First-principles data

- YCo4Ga (space group Cmmm): r²SCAN V/N 14.5 Å³ per atom
- Li2YSi2 (space group I4/mmm, tetragonal): GGA-PBE V/N 17.9 Å³ per atom